We ran r2SCAN+rVV10 on CaRh2B2 in Fddd and found that its net moment is 0.00 μB per atom.

We ran r2SCAN+U on trigonal CeO6PtRa2 in No. 164 and found that its net moment is 0.00 μB per atom.

When monoclinic F2H4MgN2Zn in No. 4 is calculated with DFT-HSE06, the net moment is 0.00 μB per atom.

We ran DFT-r2SCAN on Lu7Zr8N16 in R-3m and found that its net moment is 0.00 μB per atom.